- RhMo4V5 [P4/mmm]: HSE12 average DOS within approximately ±0.2 eV of the Fermi level 0.414 states/eV per atom
- ordered K1.5Rb0.5NaIrBr6 [Cm]: GGA-PBEsol calculated density 4.106 g/cm^3, ⟨d_NN⟩ 2.706 Å, lattice constant a 18.90 Å, b-axis lattice constant 7.258 Å, length of lattice vector c 12.56 Å, conventional unit cell angle β 131.6 deg
- Sn3RhRu2U3 [P-6]: PET-OMat-S (machine-learned potential) incompressibility 125 GPa
- Ca2NI [P63/mmc], neutral I monovacancy, 32 atoms per supercell: GGA-PBEsol (remark: doubtful: the moment doesn't fit the electron count, so bands are partly filled on this k-mesh) net magnetic moment of the simulation cell (spin only) 0.778 Bohr magnetons, maximum atom-resolved spin moment 0.015 Bohr magnetons